Simulation summary

double perovskite Sr2AlNbO6, In_Nb, 1 in 4 by DFT (r2SCAN) => largest spin moment on one atom 0.156 μB